Simulation summary

Q: What does r2SCAN give for Ba3WO6 (space group P-1)?
A: The bulk modulus K is 84 GPa.

Task: estimate the r2SCAN result for Sc4ZrIn5 (space group P4/mmm).
Answer: largest local spin moment inside an integration sphere 0.41 μB

Q: What does r2SCAN give for Ta2NiB2 (space group Immm, orthorhombic)?
A: The mean imaginary dielectric constant ε₂ due to interband transitions at wavelengths of 800 to 2500 nm is 32.

Task: estimate the r²SCAN+rVV10 result for β-GeBr4.
Answer: number of 4s electrons per germanium atom in filled states 1.2, germanium 4s band centre (filled states only, valence band top at zero) -9.28 eV, number of 4p electrons per germanium atom in filled states 2.1, number of 4p electrons per bromine atom in filled states 5.2 and bromine 4p band centre (filled states only, valence band top at zero) -1.33 eV

Q: What does r²SCAN+U give for MgCoO(PO4) (space group P-1)?
A: The electron effective mass is 6.50 m0.

Task: estimate the r2SCAN result for Sc4Ni2PdCu (space group R-3m, rhombohedral).
Answer: V_zz at the Ni nucleus 0.06 ×10²¹ V/m², Ni-site field-gradient asymmetry parameter 0.00, magnitude of the Ni quadrupole coupling constant 0.226 MHz, position of the highest-frequency peak in the nickel NQR spectrum 0.113 MHz, V_zz at the Pd nucleus -1.11 ×10²¹ V/m² and Pd-site field-gradient asymmetry parameter 0.00

Task: estimate the r²SCAN shifted to the HSE06 gap result for Zn2SnGeN4 (space group I-4).
Answer: static refractive index n(0) 2.39, electronic contribution to the dielectric constant 5.71, RI at 589 nm 2.69, long-wavelength refractive-index anisotropy 0.005, refractive-index anisotropy at 589 nm 0.011 and direct absorption edge (α = 1 μm⁻¹) 2.04 eV

Task: estimate the r2SCAN result for Zr3NiS (space group Pnma).
Answer: small-sphere absorption in water over the 400–700 nm range 15 μm²/μm³ and small-sphere absorption in water over the 700–1350 nm range 4.8 μm²/μm³